* bare W(110) vs. methylated amorphous SiO2 standing in for SiOCH, σ(Si-CH3) = 2.8 nm⁻², σ(OH) = 1.4 nm⁻², initial uptake of bis(ethylcyclopentadienyl)ruthenium after the inhibitor butanal (100 Pa; a layer with a one-molecule gap in each cell wherever it stays), precursor pressure of 10 Pa: transition-state theory on r²SCAN+rVV10 (no better than guessing on published processes) (remark: this method missed its lab check on sticking probabilities; first steps on ideal surfaces, not a film's selectivity; one patch of a glass that a learned potential made; the slab may have a lower form; this approach missed its lab check on selectivity; uptake on SiOCH may be too high; uptake on W(110) may be too high) log10[uptake rate on W(110) / uptake rate on SiOCH] at 250 °C 18.2, log10[uptake rate on W(110) / uptake rate on SiOCH] at 350 °C 14.6
* B2 PdCu (No. 221): r2SCAN (remark: not checked against measurements) square of the Drude plasma energy, (ħω_p)² 35.8 eV²